DFT results

amorphous Ga-Zn oxide (Ga:Zn = 2:1), Ga atom (bonded to 4 O; 2.45 Å from the defect) at an O vacancy (charge +2; the missing O was bonded to 2 Ga and 2 Zn; nearest metals Ga at 2.2 Å, Zn at 2.4 Å, Ga at 2.4 Å, Zn at 2.7 Å and Zn at 2.8 Å) by r2SCAN meta-GGA (remark: such values missed their lab check; a learned potential made the glass; the sign means little, as η is near 1) -> ⁷¹Ga QCC (C_Q) -35.7 MHz, asymmetry parameter of the nuclear quadrupole interaction 0.91